Computed values

* CaAgBi (space group P63/mmc, No. 194): r²SCAN+rVV10 average QTAIM charge of Ca 1.43 e, average QTAIM charge of Ag -0.41 e, average QTAIM charge of Bi -1.01 e
* ScZrCo2Al (space group Imm2): r²SCAN average QTAIM charge of Sc 1.50 e, average QTAIM charge of Zr 1.33 e, average QTAIM charge of Co -1.78 e, average QTAIM charge of Al 0.73 e
* Na5InO4 (space group Pbca, No. 61): r²SCAN average QTAIM charge of Na 0.85 e, average QTAIM charge of In 1.65 e, average QTAIM charge of O -1.47 e
* LaCuSeS (space group P21/c, No. 14): r²SCAN average QTAIM charge of La 1.87 e, average QTAIM charge of Cu 0.37 e, average QTAIM charge of Se -1.02 e, average QTAIM charge of S -1.22 e
* NaCl-type AmP: r²SCAN average QTAIM charge of Am 1.50 e, average QTAIM charge of P -1.50 e
* Y3Mg3Ir2Al (space group P-62m): r²SCAN average QTAIM charge of Y 1.60 e, average QTAIM charge of Mg 1.42 e, average QTAIM charge of Ir -3.03 e, average QTAIM charge of Al -2.99 e
* C16H16BrNO2 (space group P-1, No. 2): r²SCAN+rVV10 average QTAIM charge of C 0.18 e, average QTAIM charge of H 0.04 e, average QTAIM charge of O -1.12 e, average QTAIM charge of N -1.09 e, average QTAIM charge of Br -0.21 e
* SrCo2(PO4)2·2H2O (space group C2/m, No. 12): r²SCAN+U average QTAIM charge of Sr 1.71 e, average QTAIM charge of Co 1.47 e, average QTAIM charge of H 0.65 e, average QTAIM charge of P 3.86 e, average QTAIM charge of O -1.50 e
* RbNaHg2I6 (space group R3, No. 146): r²SCAN+rVV10 average QTAIM charge of Rb 0.83 e, average QTAIM charge of Na 0.87 e, average QTAIM charge of Hg 0.45 e, average QTAIM charge of I -0.43 e
* YMg6Ag6 (space group Immm, No. 71): r²SCAN average QTAIM charge of Y 1.51 e, average QTAIM charge of Mg 1.29 e, average QTAIM charge of Ag -1.54 e
* C13H12ClNO2 (space group P-1, No. 2): r²SCAN+rVV10 average QTAIM charge of C 0.25 e, average QTAIM charge of H 0.05 e, average QTAIM charge of O -1.18 e, average QTAIM charge of N -1.30 e, average QTAIM charge of Cl -0.24 e
* KSeCN (space group P21/c, No. 14): r²SCAN+rVV10 average QTAIM charge of K 0.86 e, average QTAIM charge of C 0.69 e, average QTAIM charge of N -1.42 e, average QTAIM charge of Se -0.12 e
* SrLaON (space group Pmma, No. 51): r²SCAN average QTAIM charge of Sr 1.49 e, average QTAIM charge of La 1.84 e, average QTAIM charge of O -1.48 e, average QTAIM charge of N -1.85 e
* Zr5Pb3S (space group P63/mcm, No. 193): r²SCAN average QTAIM charge of Zr 1.23 e, average QTAIM charge of Pb -1.54 e, average QTAIM charge of S -1.50 e
* Pd2PtBi4 (space group R-3m, No. 166): r²SCAN average QTAIM charge of Pd -0.44 e, average QTAIM charge of Pt -0.79 e, average QTAIM charge of Bi 0.42 e
* ScAg8Zn2 (space group C2/m): r²SCAN average QTAIM charge of Sc 1.60 e, average QTAIM charge of Ag -0.28 e, average QTAIM charge of Zn 0.30 e
* Ba2PbTe3 (space group Immm): r²SCAN+rVV10 average QTAIM charge of Ba 1.40 e, average QTAIM charge of Pb 0.83 e, average QTAIM charge of Te -1.21 e
* Y2RhZn3 (space group Cm, No. 8): r²SCAN average QTAIM charge of Y 1.63 e, average QTAIM charge of Rh -1.53 e, average QTAIM charge of Zn -0.57 e
* Ti3Al2O (space group P4132, No. 213): r²SCAN average QTAIM charge of Ti 0.99 e, average QTAIM charge of Al -0.75 e, average QTAIM charge of O -1.46 e
* ErFe4Al8 (space group I4/mmm): r²SCAN average QTAIM charge of Er 1.46 e, average QTAIM charge of Fe -2.02 e, average QTAIM charge of Al 0.83 e
* Sc8C3N (space group R-3m, No. 166): r²SCAN average QTAIM charge of Sc 1.44 e, average QTAIM charge of C -2.33 e, average QTAIM charge of N -2.02 e
* Na3MnNp2Te6 (space group C2/m): r²SCAN+rVV10 average QTAIM charge of Na 0.85 e, average QTAIM charge of Mn 1.06 e, average QTAIM charge of Np 1.68 e, average QTAIM charge of Te -1.16 e
* LiTaO3 (space group P213, No. 198): r²SCAN average QTAIM charge of Li 0.91 e, average QTAIM charge of Ta 3.03 e, average QTAIM charge of O -1.31 e
* TaNiB2 (space group Pnma, No. 62): r²SCAN average QTAIM charge of Ta 1.65 e, average QTAIM charge of Ni -0.19 e, average QTAIM charge of B -0.73 e